Calculated properties

| Crystal | Space group | Method | Net magnetic moment [μB/atom] |
|---|---|---|---|
| Sc2CoAsI2 | P3m1, No. 156 | r2SCAN+rVV10 | 0.00 |
| Sn3Na2ON2 | Cm, No. 8 | r2SCAN+rVV10 | 0.00 |
| NaTl2CdP3O12 | C2/c, No. 15 | r2SCAN+rVV10 | 0.00 |
| Li2Sc2Zr5N8 (lithium scandium zirconium nitride) | P3m1, No. 156 | DFT (r2SCAN) | 0.00 |
| Mg3Te4 (magnesium telluride) | R-3m, No. 166 | r2SCAN+rVV10 | 0.00 |
| Nb6SiS14 | P1 | r2SCAN+rVV10 | 0.00 |
| W5Nb4Ta12NaTeSe | P4/nmm, No. 129 | DFT (r2SCAN) | 0.00 |
| Lu2HfSnS6 (lutetium hafnium tin sulfide) | Pmc21, No. 26 | r2SCAN+rVV10 | 0.00 |